Simulation summary

DD-PBE0 on HSE06 geometries predicts that Ca on Y's site next to N on O's site in cubic Y2O3 (Ia-3) (charge +2, spin 1, on the Y site with 6 O at a mean 2.28 Å, about C1 symmetry, nucleus: Y with 6 O at 2.16 to 2.63 Å, 3.4 Å from the atom with the most spin) (remark: the isotropic part lacks core polarization) has an isotropic hyperfine constant a of yttrium-89 of -2.35 MHz and a ⁸⁹Y dipolar hyperfine coupling constant T (A∥ = A_iso + 2T) of -0.57 MHz.